hexagonal GaN, point defect Ca_Ga, total magnetic moment 1 μB for q = 0 and 0 μB for q = -1 by HSE (remark: from an extrapolated curve; such values missed their lab check) => E(q = 0, Req of q = -1) − E(q = 0, Req of q = 0) 0.48 eV, mean number of phonons emitted (Huang–Rhys factor) on relaxing in charge state 0 from the charge -1 geometry 13
alpha-quartz SiO2 [P3221], B on Si's site, net spin 2 μB at charge +1 and 1 μB at charge 0, in a metastable form at charge +1 by r²SCAN (remark: the same atoms are lower as another defect; one charge would lose its carrier to a band; from an extrapolated curve; such values missed their lab check) => E(q = +1, Req of q = 0) − E(q = +1, Req of q = +1) 0.93 eV
monoclinic Ga2O3, point defect N_i, net magnetization 1 μB (q = 0), 0 μB (q = -1), metastable geometry for q = 0 by DD-r²SCAN (remark: such values missed their lab check) => E(q = 0, Req of q = -1) − E(q = 0, Req of q = 0) 1.51 eV, mean number of phonons emitted (Huang–Rhys factor) on relaxing in charge state 0 from the charge -1 geometry 37, accepting-mode phonon energy ħΩ for charge state 0, along the 0/-1 configuration coordinate 36 meV, E(q = -1, Req of q = 0) − E(q = -1, Req of q = -1) 1.81 eV, mean number of phonons emitted (Huang–Rhys factor) on relaxing in charge state -1 from the charge 0 geometry 38, accepting-mode phonon energy ħΩ for charge state -1, along the 0/-1 configuration coordinate 45 meV
monoclinic HfO2, point defect B_Hf, total magnetic moment 2 μB for q = +1 and 1 μB for q = 0 by HSE (remark: it has rearranged away from the named sites; the same atoms are lower as another defect; from an extrapolated curve; such values missed their lab check) => E(q = +1, Req of q = 0) − E(q = +1, Req of q = +1) 1.14 eV, mean number of phonons emitted (Huang–Rhys factor) on relaxing in charge state +1 from the charge 0 geometry 37
4H-SiC, F_C–V_Si, hk pair with h on the C sublattice and k on the Si sublattice, net magnetic moment 1 μB when the charge is 0 and 0 μB when it is -1 by r²SCAN (remark: such values missed their lab check) => E(q = 0, Req of q = -1) − E(q = 0, Req of q = 0) 0.27 eV, mean number of phonons emitted (Huang–Rhys factor) on relaxing in charge state 0 from the charge -1 geometry 3.7, accepting-mode phonon energy ħΩ for charge state 0, along the 0/-1 configuration coordinate 63 meV, E(q = -1, Req of q = 0) − E(q = -1, Req of q = -1) 0.33 eV, mean number of phonons emitted (Huang–Rhys factor) on relaxing in charge state -1 from the charge 0 geometry 4.2, accepting-mode phonon energy ħΩ for charge state -1, along the 0/-1 configuration coordinate 70 meV
diamond cubic Si [Fd-3m], Ga on Si's site next to a vacancy of Si, net spin 1 μB at charge 0 and 2 μB at charge -1 by r²SCAN (remark: the spin is unsure; such values missed their lab check) => E(q = 0, Req of q = -1) − E(q = 0, Req of q = 0) 0.08 eV, mean number of phonons emitted (Huang–Rhys factor) on relaxing in charge state 0 from the charge -1 geometry 7.0, accepting-mode phonon energy ħΩ for charge state 0, along the 0/-1 configuration coordinate 12 meV, E(q = -1, Req of q = 0) − E(q = -1, Req of q = -1) 0.14 eV, mean number of phonons emitted (Huang–Rhys factor) on relaxing in charge state -1 from the charge 0 geometry 9.8, accepting-mode phonon energy ħΩ for charge state -1, along the 0/-1 configuration coordinate 14 meV
beta-Si3N4 [P63/m], interstitial H next to interstitial O, net spin 1 μB at charge -2 and 0 μB at charge -3, in a metastable form at charge -3 by HISS (remark: one charge is never the lowest (negative U); the pair isn't bound at some charges; such values missed their lab check) => E(q = -2, Req of q = -3) − E(q = -2, Req of q = -2) 2.15 eV, mean number of phonons emitted (Huang–Rhys factor) on relaxing in charge state -2 from the charge -3 geometry 42, accepting-mode phonon energy ħΩ for charge state -2, along the -2/-3 configuration coordinate 48 meV, E(q = -3, Req of q = -2) − E(q = -3, Req of q = -3) 1.60 eV, mean number of phonons emitted (Huang–Rhys factor) on relaxing in charge state -3 from the charge -2 geometry 28, accepting-mode phonon energy ħΩ for charge state -3, along the -2/-3 configuration coordinate 52 meV
ZnGaInO4 [P2/m, No. 10], Li_Zn–V_O, cation-ordered structure, O site coordinated by 3 In + 1 Zn, average distance 2.12 Å, total magnetic moment 0 μB for q = +1 and 1 μB for q = 0, metastable configuration for q = +1 by r²SCAN (remark: one charge is never the lowest (negative U); one charge would lose its carrier to a band; from an extrapolated curve; such values missed their lab check) => E(q = 0, Req of q = +1) − E(q = 0, Req of q = 0) 0.75 eV, mean number of phonons emitted (Huang–Rhys factor) on relaxing in charge state 0 from the charge +1 geometry 30